Computed values

Crystal, System, Method, Remark, "Energy of molecular adsorption, with negative values meaning bound [eV]"
amorphous HfO2 surface with an OH density of 6.7 nm⁻², "(dimethylamino)dimethyl(3,3,3-trifluoropropyl)silane adsorbed, cell footprint 1.19 nm²", ωB97M-V//r2SCAN+rVV10, not checked against measurements; one patch of a glass that a learned potential made, -1.51
clean (100)-oriented TiN surface, "tris(methylcyclopentadienyl)yttrium adsorbed on a full inhibitor layer of aniline (bound by aniline → C6H6N* + ½ H2; 4.5 per nm²), cell footprint 1.78 nm²", rev-vdW-DF2//r2SCAN+rVV10, not checked against measurements, -0.47
"SiO2(101) (α-cristobalite, 4.9 single SiOH/nm²)", "(cyclopentadienyl)tris(dimethylamido)hafnium adsorbed, cell footprint 1.63 nm²", HSE06-D3(BJ)//r2SCAN+rVV10, not checked against measurements, -1.18
bare W(110) surface, "tris(dimethylamino)silane adsorbed on a full inhibitor layer of aniline (bound by aniline → C6H6N* + ½ H2; 2.7 per nm²), cell footprint 1.48 nm²", r2SCAN+rVV10, not checked against measurements, -0.84